Simulation summary

## amorphous InGaZnO4, O atom (bonded to 1 In and 2 Ga; to 2 In and 2 Ga without the defect; 2.00 Å from the defect) at an O vacancy holding one H (charge +1; as H on metal; the missing O was bonded to 1 In, 1 Ga and 1 Zn; nearest metals In at 1.9 Å, Ga at 2.3 Å, Zn at 2.4 Å, In at 2.8 Å and In at 3.4 Å)
DFT (r2SCAN) results
remark: such values missed their lab check; a learned potential made the glass
¹⁷O quadrupolar coupling constant C_Q: 5.08 MHz
asymmetry parameter of the nuclear quadrupole interaction: 0.33